Computed values

1. Hf4Mo in C2/m: PET-OMAD-S (machine-learned potential) θ_D from the mean sound velocity 180.8 K
2. Ba3As2S8 in P-3m1: DFT (PBEsol) θ_D from the mean sound velocity 234.5 K
3. Cs2NiF5 in P4/mmm: DFT (PBEsol) θ_D from the mean sound velocity 223.1 K
4. LuHOSe in P21/m: DFT (PBEsol) θ_D from the mean sound velocity 266.7 K
5. Co2Sn3 in C2/m: PET-OMat-S (machine-learned potential) θ_D from the mean sound velocity 245.8 K
6. Na3BrI2 in Imm2: DFT (PBEsol) θ_D from the mean sound velocity 70.12 K
7. Hg2Pt2Ga in C2/c: PET-OMat-S (machine-learned potential) θ_D from the mean sound velocity 159.2 K
8. Ca5Mg in C2/m: DFT (PBEsol) θ_D from the mean sound velocity 218.7 K
9. PtCoAl in P63/mmc: MACE-MPA-0 (machine-learned potential) θ_D from the mean sound velocity 354.9 K
10. Ca2MgO3 in P-3m1: PBEsol+D3(BJ) θ_D from the mean sound velocity 732.3 K
11. Pt2PbSn in Fdd2: DFT (r2SCAN) θ_D from the mean sound velocity 203.0 K
12. Si2Ge3C in P3m1: DFT (PBEsol) θ_D from the mean sound velocity 412.8 K
13. ZrCo5 in F-43m: DFT (r2SCAN) θ_D from the mean sound velocity 381.3 K
14. LiSb3O4Br2 in Amm2, with the lattice vectors of LiSb3O4Cl2: DFT (r2SCAN) θ_D from the mean sound velocity 317.5 K
15. Mg2PN3 in Cmc21: DFT (r2SCAN) θ_D from the mean sound velocity 831.1 K
16. TiCoGa2 in Cmcm: DFT (PBEsol) θ_D from the mean sound velocity 405.8 K
17. Ca3Hg2As4 in C2/m: DFT (r2SCAN) θ_D from the mean sound velocity 233.0 K
18. Li2MgI4 in Cmmm: DFT (PBEsol) θ_D from the mean sound velocity 177.4 K
19. FrAg3S2 in P-3m1: DFT (PBEsol) θ_D from the mean sound velocity 123.4 K
20. ordered Ga0.5Al0.5As in C2/m, with the lattice vectors of GaAlP2: DFT (r2SCAN) θ_D from the mean sound velocity 366.6 K
21. CdSiCl6 in R-3: DFT (r2SCAN) θ_D from the mean sound velocity 280.9 K
22. CsLiHgTe2 in I-4m2: DFT (PBEsol) θ_D from the mean sound velocity 145.4 K
23. La2NiSb in Pnma: DFT (PBEsol) θ_D from the mean sound velocity 217.6 K
24. Ni (nickel): r2SCAN+rVV10 θ_D from the mean sound velocity 519.1 K [experiment: Debye temperature 375 K (fcc, mean value)]